First-principles data

adsorbed Cl atom on the Si-terminated (112) surface of tetragonal WSi$_2$ carrying 9.6 preadsorbed CO per nm² (supercell area of 1.24 nm²) was studied in rev-vdW-DF2 (remark: the surface itself rearranges; the layer rearranges into a lower form than its reference; the layer has a lower arrangement that the search missed; the search may have missed a lower arrangement of the layer; may include a further rebuilding of the surface; the layer is metastable), where its net adsorbate charge (Bader partitioning of the electron density) equals -0.71 e, its change in work function due to adsorption equals -0.05 eV and its highest unscaled harmonic adsorbate frequency ω$_{max}$ equals 327 1/cm. Within rev-vdW-DF2, SiI$_2$N(CH$_3$)$_2$ adsorbed on the Si/Ti-terminated Ti$_5$Si$_3$(0001) surface (remark: the program warned about an electronic state; some starts fell apart, so it may be short-lived) is found to have a net adsorbate charge (Bader partitioning of the electron density) of -0.83 e, a work function shift on adsorption at 1 adsorbate per 1.44 nm² of -0.33 eV and a highest unscaled harmonic adsorbate frequency ω$_{max}$ of 3032 1/cm. PtF6 adsorbed on Si-terminated PtSi(011) (axes b < a < c) precovered with 5.7 Cl per nm² (1.58 nm² cell) was studied in rev-vdW-DF2 (remark: the surface itself rearranges; the layer rearranges into a higher form than its reference, and a lower one may exist; an adsorbed state may be short-lived), where its net adsorbate charge (Bader partitioning of the electron density) equals -1.82 e, its change in work function due to adsorption equals 0.98 eV and its highest unscaled harmonic adsorbate frequency ω$_{max}$ equals 639 1/cm. aniline adsorbed on bare 4H-SiC(11-20) (not dissociated, surface concentration 0.93E14 cm-2) was studied in r2SCAN+rVV10, where its Bader net charge on the adsorbed molecule or its fragments equals -1.42 e and its change in vacuum level on adsorption equals -1.16 eV. SiH3 adsorbed on Ru/Si-terminated CsCl-type RuSi(110) precovered with 8.2 CH3 per nm² (supercell area of 0.97 nm²) was studied in rev-vdW-DF2 (remark: the surface itself rearranges; the layer rearranges into a higher form than its reference, and a lower one may exist), where its net adsorbate charge (Bader partitioning of the electron density) equals 0.06 e, its change in work function due to adsorption equals -0.04 eV and its highest unscaled harmonic adsorbate frequency ω$_{max}$ equals 2116 1/cm. Rh(Me-amd)(CO)2 adsorbed on Rh(111) precovered with 10.2 O per nm² (1.57 nm² cell, Me-amd: N,N'-dimethylacetamidinate) was studied in rev-vdW-DF2, where its net adsorbate charge (Bader partitioning of the electron density) equals 0.36 e, its change in work function due to adsorption equals -1.37 eV and its highest unscaled harmonic adsorbate frequency ω$_{max}$ equals 3063 1/cm. Within rev-vdW-DF2, Nb(CH$_3$)$_3$Cl$_2$ adsorbed on the Si-terminated NbSi$_2$(10-12) surface precovered with 13.7 Si atoms/nm² (supercell area of 1.53 nm²) (remark: an adsorbed state may be short-lived; a ligand has nearly left the adsorbed molecule; the layer has a lower arrangement that the search missed) is found to have a net adsorbate charge (Bader partitioning of the electron density) of -0.44 e, a change in work function due to adsorption of -0.32 eV and a highest unscaled harmonic adsorbate frequency ω$_{max}$ of 3026 1/cm. O$_2$ adsorbed on Cl-terminated Ge(111), with one Cl on each top Ge atom (not dissociated, surface concentration 0.80E14 cm-2) was studied in r2SCAN+rVV10, where its Bader net charge on the adsorbed molecule or its fragments equals -0.01 e, its change in vacuum level on adsorption equals 0.00 eV and its modulus of the adsorbate's Hirshfeld-projected spin magnetic moment equals 2.00 μ_B. Within rev-vdW-DF2, adsorbed NO on Ru(0001) bearing 1.3 preadsorbed 2,3-dimethylbutadiene (dmbd) molecules per nm² (1.59 nm² cell, dmbd: 2,3-dimethylbutadiene) is found to have a net adsorbate charge (Bader partitioning of the electron density) of -0.76 e, a change in work function due to adsorption of 0.18 eV and a highest unscaled harmonic adsorbate frequency ω$_{max}$ of 1333 1/cm. MgCp2 adsorbed on bare Al(111) (coverage 0.91 per nm², intact) was studied in r2SCAN+rVV10 (remark: some Bader basins are ill defined), where its Bader net charge on the adsorbed molecule or its fragments equals -0.01 e. B$_2$H$_6$ on chlorinated r-TiO$_2$(110) with terminal and bridging Cl densities of 2.6 and 2.6 nm⁻² (not dissociated, surface concentration 0.87E14 cm-2) was studied in r2SCAN+rVV10 (remark: at best metastable, as a reacted form is lower in r2SCAN+rVV10), where its Bader net charge on the adsorbed molecule or its fragments equals 0.06 e and its change in vacuum level on adsorption equals -0.29 eV. Within rev-vdW-DF2, AlH3(N(CH3)3) adsorbed on Al-terminated RuAl(100) precovered with 1.9 chd per nm² (1.61 nm² cell, chd: 1,3-cyclohexadiene) is found to have a net adsorbate charge (Bader partitioning of the electron density) of -0.54 e, a change in work function due to adsorption of -0.59 eV and a highest unscaled harmonic adsorbate frequency ω$_{max}$ of 3051 1/cm. the TMIn precursor adsorbed on a bare (110)-oriented RuO$_2$ substrate (not dissociated, surface concentration 0.85E14 cm-2) was studied in r2SCAN+rVV10 (remark: the slab's magnetism is unchecked; the slab's magnetism is probably much exaggerated; at best metastable, as a reacted form is lower in r2SCAN+rVV10), where its Bader net charge on the adsorbed molecule or its fragments equals 0.27 e, its adsorbate-induced work function change equals -1.01 eV and its modulus of the adsorbate's Hirshfeld-projected spin magnetic moment equals 0.00 μ_B. Within rev-vdW-DF2, Ti(CH3CH(CH3)O)3 adsorbed on Si/Ti-terminated C54-TiSi2(131) (axes a < b < c) is found to have a net adsorbate charge (Bader partitioning of the electron density) of -0.07 e, a work function shift on adsorption at 1 adsorbate per 1.84 nm² of -0.76 eV and a highest unscaled harmonic adsorbate frequency ω$_{max}$ of 3022 1/cm. CCF$_3$ on the (111) surface of iridium precovered with 5.8 oxygen atoms per nm² (supercell area of 1.03 nm²) was studied in rev-vdW-DF2, where its net adsorbate charge (Bader partitioning of the electron density) equals -0.43 e, its change in work function due to adsorption equals 0.27 eV and its highest unscaled harmonic adsorbate frequency ω$_{max}$ equals 1181 1/cm. Mo(PhMe)2 adsorbed on Mo(110) precovered with 9.1 NH per nm² (supercell area of 1.75 nm²) was studied in rev-vdW-DF2 (remark: the layer has a lower arrangement that the search missed), where its net adsorbate charge (Bader partitioning of the electron density) equals -0.84 e, its change in work function due to adsorption equals 0.00 eV and its highest unscaled harmonic adsorbate frequency ω$_{max}$ equals 3084 1/cm.